Calculated properties

crystal; symmetry; functional; result
Al3 Fe2 H2 K1 O12 Si2; P1; r2SCAN+U; "effective mass of electrons at an angle of 11° to [110] 0.80 m_e; effective mass of electrons at an angle of 14° to [1−10] 0.83 m_e; electron effective mass along a direction 13° from [001] 0.88 m_e"
AlAsO4; P3121; r2SCAN meta-GGA; "in-plane electron effective mass m*ab 0.52 m_e; electron effective mass along [001] 0.49 m_e"
C5H9NS2; P-1; r2SCAN+rVV10; "effective mass of electrons at an angle of 7° to the normal of the (100) plane 1.1 m_e; electron effective mass along a direction 14° from [001] 2.3 m_e; conduction-band effective mass at 11° to the b direction 3.4 m_e"
NiSeO4·H2O; C2/c; r2SCAN+U; "effective mass of electrons at an angle of 13° to the normal of the (100) plane 0.50 m_e; me*[010] 0.55 m_e; electron effective mass along a direction 13° from [001] 0.65 m_e"
Er2O2S; P-3m1; r2SCAN meta-GGA; "in-plane electron effective mass m*ab 0.62 m_e; electron effective mass along [001] 0.82 m_e"
Ba1 I1 O6 Tl1; P-31c; r2SCAN meta-GGA; "in-plane electron effective mass m*ab 0.44 m_e; electron effective mass along [001] 0.69 m_e"
Cd2 Cs2 S4 Sr1; C2/m; r2SCAN+rVV10; "me*[010] 0.28 m_e; me* at 6° from a 0.31 m_e; electron effective mass at 6° from the normal to the ab plane 0.40 m_e"
O6 Sr2 Ta1 V1; P2_1/c; r2SCAN+U; "electron effective mass perpendicular to the ab plane 0.71 m_e; electron effective mass along a 1.4 m_e; me*[010] 1.4 m_e"